Simulation summary

| Formula | Space group | System | Theory | Remark | Substitution energy E_sub [eV] |
|---|---|---|---|---|---|
| monoclinic ordered Sc0.125In0.375Ga0.5N | Pm | O_N (site 8 of 8), 1 in every 16 substituted | HSE06 hybrid DFT | doubtful: it includes the strain energy of another functional's geometry | -1.3 |
| monoclinic Ba2O6YZr | C2/m | Cl_O (5-fold site), 1 in every 18 substituted | r2SCAN meta-GGA | - | -0.4 |
| rhombohedral Bi2O6PdSr | R3 | Sb_Bi (site 2 of 2), 1 in every 8 substituted | DFT (PBEsol) | - | 0.3 |
| monoclinic ordered Cd0.5Zn0.5Te | C2 | In_Cd (site 2 of 3), 1 in every 9 substituted | SG4 | doubtful | 1.0 |